DFT results

At the r2SCAN+rVV10 level, Fr2PtPo2 (Immm) shows a b-axis hole effective mass of 0.44 m0, an effective hole mass parallel to a of 1.1 m0 and a c-axis hole effective mass of 1.3 m0.